DFT results

Ti3AlC (space group C2/m), As on the Al site (As_Al), 1 in 7 / r²SCAN / unit-cell edge length a: 5.889 Å / b: 5.881 Å / length of lattice vector c: 4.161 Å / mean dopant-site bond length (CN = 12): 2.916 Å / relative change in mean atomic volume: -0.427 %
AgGaP2S6 (space group C2), sheet, 1 layer / rVV10 / harmonic mean of the directional hole effective masses: 1.011 m0
V2W3C2N3 (space group P3m1) / r²SCAN / density of states within about 0.4 eV of the Fermi energy: 0.232 states/eV per atom
VSn3S6Se2 (space group Cm), neutral Se on the Sn site (Se_Sn) (next to 4 S and 2 Se), 24-atom cell / r²SCAN / net magnetic moment of the simulation cell (spin only): 2 μ_B / maximum atom-resolved spin moment: 1.658 μ_B